Simulation summary

With LAK on r2SCAN geometries, we obtain for an O atom (bonded to 2 In and 2 Zn; 3.77 Å from the defect) at an O vacancy holding one H (charge +1; as H on metal; the missing O was bonded to 2 In, 1 Ga and 1 Zn; nearest metals Zn at 2.1 Å, Ga at 2.2 Å, In at 2.6 Å, In at 2.7 Å and Ga at 3.3 Å) in amorphous InGaZnO4 of low density (4.75 g/cm³) (remark: such values missed their lab check; a learned potential made the glass) a C_Q(¹⁷O) of 2.59 MHz.